Computed values

Calculations on Be-doped wurtzite Zn0.67Mg0.33O with Be on 4.17% of cation sites (cell and ions relaxed to zero stress, single Zn30Mg16Be2O48 SQS cell) with r²SCAN+rVV10 yield an average Born effective charge of Zn perpendicular to the c axis of 2.00 e, a mean Born dynamical charge of Zn along [0001] or [001] (c axis) of 2.05 e, an average Born effective charge of Mg perpendicular to the c axis of 1.89 e, a mean Born dynamical charge of Mg along [0001] or [001] (c axis) of 1.97 e, an average Born effective charge of Be perpendicular to the c axis of 1.94 e and a mean Born dynamical charge of Be along [0001] or [001] (c axis) of 1.96 e.